DFT results

crystal & space group & theory & remark & result \\
\hline
monoclinic Ag1 B1 O2 & Cc & an optimally tuned hybrid with spin-orbit coupling & - & computed band gap 4.57 eV \\
tetragonal Au3 Pd4 Zn1(1 1 4) surface & I4/mmm & RPBE & on (114), next to Pd & barrier to splitting adsorbed H2S in RPBE 0.28 eV; transition-state energy for splitting H2S in RPBE -0.083 eV; energy of H2S's fragments side by side in RPBE -0.76 eV \\